{"compound": "HfTaSe4", "space_group": "P2/m", "method": "r²SCAN+D3(BJ)", "cell length a [Å]": 6.223, "length of lattice vector b [Å]": 3.602, "cell parameter along the c axis [Å]": 6.268, "ρ_calc [g/cm³]": 7.983, "mean distance to the closest neighbouring atom [Å]": 2.609, "average distance between Hf and its 6 nearest neighbours [Å]": 2.651}
{"compound": "TcBa2H7", "space_group": "Cm", "method": "DFT-HSE06", "me* [m_0]": 0.92}
{"compound": "K2TaBiO6", "space_group": "Fm-3m", "method": "DFT-r2SCAN", "me* [m_0]": 0.27}
{"compound": "Zn6S5Te", "space_group": "P3m1", "method": "Stillinger-Weber (force field)", "wavenumber of the lowest-lying optical phonon at the Brillouin zone centre (negative if imaginary) [cm-1]": 38.23}
{"compound": "SnGeSi2O8", "space_group": "Cmm2", "method": "DFT-PBEsol", "E_form [eV/atom]": -2.22}
{"compound": "MgInCl3", "space_group": "Pm-3m", "method": "DFT-PBEsol", "cell volume per atom [Å³/atom]": 23.9}
{"compound": "Cd3PClI2", "space_group": "Pm", "method": "DFT-HSE06", "E_form [eV/atom]": -0.68}
{"compound": "AuLaSi", "space_group": "P63mc", "method": "DFT-PBEsol", "wavenumber of the lowest-lying optical phonon at the Brillouin zone centre (negative if imaginary) [cm-1]": 56.53, "300 K lattice-scattering resistivity in the basal plane [μΩ cm]": 51.95, "300 K lattice-scattering resistivity along c [μΩ cm]": 196.8, "electron-phonon coupling constant λ": 0.317, "mean free path of electrons at 300 K [nm]": 7.120}
{"compound": "LaCa2Ba", "space_group": "P4/mmm", "method": "DFT-r2SCAN", "DOS within ~0.2 eV of EF [states/eV per atom]": 1.278, "Fermi-surface average of vF [10⁵ m/s]": 2.131, "arithmetic mean of the Voigt and Reuss shear moduli [GPa]": 9.83, "polycrystalline Young's modulus (Hill) [GPa]": 24.55, "elastic constant C11 [GPa]": 25.36, "elastic constant C12 [GPa]": 10.51}
{"compound": "OsTi", "space_group": "R-3m", "method": "DFT-PBEsol", "calculated Eg [eV]": 0.00, "experimental value": "OsTi (B2, Pm-3m): band gap = 0 eV (a metal, no gap)"}
{"compound": "WScBaNaO6", "space_group": "F-43m", "method": "DFT (LDA)", "calculated smallest direct gap [eV]": 2.292}
{"compound": "Cs3SeO4H", "space_group": "P-43m", "method": "AM05", "wavenumber of the lowest-lying optical phonon at the Brillouin zone centre (negative if imaginary) [cm-1]": 30.00, "one-third of the trace of the high-frequency dielectric tensor": 2.689, "n_avg (long-wavelength limit, mean over directions)": 1.640, "Δn (ne − no)": 0.000}